Calculated properties

hexagonal InAs2O6 [P63, No. 173], neutral oxygen vacancy (VO) by HSE06 hybrid DFT => vacancy-induced change in total magnetic moment 0.00 μ_B
tetragonal indium orthovanadate (InVO4) [I41/amd, No. 141] by DD-r2SCANH with spin-orbit coupling => computed bandgap 5.03 eV
orthorhombic indium tin iodide (InSn2I5) [Cmcm, No. 63], (0 0 1) surface plane by r2SCAN meta-GGA => specific surface energy 0.06 J/m²
hexagonal La3WO6Cl3 [P63/m, No. 176], (12-30) surface plane by r2SCAN meta-GGA => specific surface energy 0.60 J/m²